Calculated properties

According to ωB97X-D3(BJ), the gas-phase oxidative addition CuCp + SiH4 → CuH(SiH3)Cp has an atomic charge of Cu in the first reactant from Hirshfeld population analysis of 0.42 e, a r(Si-H) for the reacting bond of reactant 2 of 1.48 Å, a Mayer's bond order for the reacting silicon-hydrogen bond in the second-listed reactant of 0.96 and a q_Hirshfeld(Si) in reactant 2 of 0.29 e.